crystal, space group, case, method, remark, VBM depth below vacuum [eV]
monoclinic wolframite-type CuWO₄, -, "(100)-oriented surface, terminated by half a plane of Cu, with O beneath, from the bulk band edges", DFT-r2SCAN, -, 6.52
Rb2SiF6, Fm-3m, "(331) surface, ending in 2 F over Rb, from the bulk band edges", DFT-r2SCAN, -, 8.70
Bi2 Mg1 O4, C2/m, "(001)-oriented surface, O-terminated, with Bi beneath, from the bulk band edges", DFT-HSE06, -, 5.95
K1 O8 Pr1 S2, P1̄, "(010)-oriented surface, O-terminated, with O and K beneath, from the bulk band edges", DFT-r2SCAN, 4f levels left out, 7.56
Cl9 Nd7 S6, P2/c, "(311)-oriented surface, Cl-terminated, with Cl, Cl and S₂Cl₂ beneath, from the bulk band edges", r²SCAN+rVV10, 4f levels left out, 6.23
Al4 Mn3 O12 Y1, Im3̄, "(211)-oriented surface, O-terminated, with YAl (out of YMnAl₂), O, O and O beneath, from the bulk band edges", DFT-HSE06, -, 7.21
La2NbO5, I4/m, "(321) surface, ending in O over O and LaNbO, from the bulk band edges", DFT-r2SCAN, -, 5.72
Mg1 Se3 Zn2, Cc, "(331̄)-oriented surface, Mg1 Se3 Zn2-terminated, with Mg1 Se3 Zn2 beneath, from the bulk band edges", DFT-r2SCAN, -, 6.17
Al2 Se3, Cc, "(010)-oriented surface, Al-terminated, with AlSe₃ beneath, from the bulk band edges", DFT-r2SCAN, -, 5.92
F2 H1 Li1, R3̄m, "(101̄4)-oriented surface, F-terminated, with LiH beneath, from the bulk band edges", DFT-HSE06, -, 11.08
Mg3 Ni1 O4, Pm3̄m, "(100)-oriented surface, Mg₂O₂-terminated, with MgNiO₂ beneath, from the bulk band edges", r²SCAN+U, -, 5.08
rocksalt SrO, Fm3̄m, "(110)-oriented surface, terminated by half a plane of SrO, with SrO beneath, from the bulk band edges", DFT-HSE06, -, 4.62
F6 Fe1 Nb1, P1̄, "(1̄11)-oriented surface, F-terminated, with 2 F beneath, from the bulk band edges", DFT-HSE06, -, 6.25
ordered Mg₀.₅Cd₀.₅Te, Pmc2₁, "(010)-oriented surface, CdTe-terminated, with MgTe beneath, from the bulk band edges", r²SCAN+rVV10, -, 5.96
CsSH, I4/m, "(110) surface, ending in half a plane of Cs2S2 over H, from the bulk band edges", r²SCAN+rVV10, -, 4.72
WSb2O6, P-1, "(100) surface, ending in O over Sb, from the bulk band edges", DFT-HSE06, -, 7.07